Simulation summary

CsNaHgO2 (I4mm) by TASK -> average electron effective mass 0.96 m₀
Cd2HgMgSSe3 (Pm) by LDA -> average electron effective mass 0.06 m₀
KCdClBr2 (P21/m) by r2SCAN+D3(BJ)-ATM -> average electron effective mass 0.40 m₀
SrC2N2Se2 (C2/c) by PBEsol (remark: doubtful) -> average electron effective mass 1.50 m₀
Sc5Y3N8 (scandium yttrium nitride) (R-3m) by HSE06 -> average electron effective mass 0.24 m₀
InAl3P2Sb2 (Cmm2) by r2SCAN -> average electron effective mass 0.22 m₀
NaYPoTe (R-3m) by r2SCAN -> average electron effective mass 0.45 m₀
CaCu2SiSe4 (I-42m) by HLE16 (remark: doubtful) -> average electron effective mass 0.42 m₀
Cd2HgSeTe2 (Imm2) by revTPSS (remark: doubtful: the gap is so narrow that the bands may be inverted) -> average electron effective mass 0.03 m₀
Al2CO (I-42d) by r2SCAN -> average electron effective mass 0.38 m₀
SrGeF6 (Fm-3m) by HSE06 -> average electron effective mass 0.61 m₀
W2Mo2Te5Se3 (Pm) by r2SCAN+rVV10 (remark: doubtful: two programs disagree under rVV10) -> average electron effective mass 0.73 m₀